Computed values

α-quartz SiO$_2$(0001) surface with a geminal silanol density of 9.7 nm⁻², ordered monolayer of the aminosilane C22H49NSi (O-H* + R-SiMe2(NMe2) → O-SiMe2R* + HNMe2, R = octadecyl), 1.95 molecules per nm², 2 per cell by rev-vdW-DF2 (remark: not checked against measurements) -> ΔE$_{rxn}$ per molecule (vs uncoated surface + gas, negative if favourable) -1.81 eV, reaction energy per unit area relative to the uncoated surface and gas-phase molecules (negative = favorable) -3.5 eV/nm²